DFT results

Compound	Symmetry	System	Theory	Result
Pt4B(0001)	R-3m, No. 166	15.8 Å slab	DFT (r2SCAN)	N(E) within ~0.2 eV of E_F 0.669 states/eV per atom
Ge5S2Se2Te	R3m, No. 160	neutral sulfur-site vacancy (site 1 of 2), 40-atom cell, chemical potentials of the pure elements	DFT (PBEsol)	energy of formation 2.43 eV
Ti5V3C4	Cm	neutral C vacancy (site 1 of 4), 36-atom cell	MS-B86bl	N(E) within ~0.4 eV of E_F 0.763 states/eV per atom
Mo3CsS3(0001)	P6_3/m, No. 176	11.0 Å slab	DFT (PBEsol)	work function φ 4.20 eV